First-principles data

1. amorphous InGaZnO4 (cooled at 270 K/ps), O atom (bonded to 1 Ga and 2 Zn; 3.47 Å from the defect) at interstitial H (charge +1; as a hydroxyl; nearest metals Ga at 2.3 Å, Zn at 2.5 Å, Zn at 2.6 Å, Ga at 2.6 Å and Zn at 2.8 Å): LAK on r2SCAN geometries (remark: such values missed their lab check; a learned potential made the glass; includes a lasting rearrangement of the glass) quadrupole coupling C_Q of ¹⁷O 4.07 MHz
2. amorphous In-Ga-Zn-O (In:Ga:Zn = 1:1:4), O atom (bonded to 1 Ga and 2 Zn; 3.49 Å from the defect) at interstitial H (charge +1; as a hydroxyl; nearest metals Zn at 2.3 Å, Zn at 2.4 Å, Zn at 2.5 Å, Zn at 2.6 Å and In at 2.7 Å): LAK on r2SCAN geometries (remark: such values missed their lab check; a learned potential made the glass) quadrupole coupling C_Q of ¹⁷O 4.78 MHz